Computed values

## C2 on the (111) surface of copper
rev-vdW-DF2 results
q_Bader(ads): -0.94 e
change in work function due to adsorption of one adsorbate per 0.9 nm²: 0.27 eV
highest harmonic wavenumber of the adsorbate: 1621 1/cm

## reaction MoH2Cp2* + O* → MoH2(cyclo[CCHCHCHCH])(Cp)* + OH* on Mo(110)
r2SCAN+rVV10//rev-vdW-DF2 results
remark: the same calculation in rev-vdW-DF2 missed its lab check; a lower minimum lies just before the saddle; the top lies below the separated reactants or products
activation barrier from reactants adsorbed at infinite separation: -0.10 eV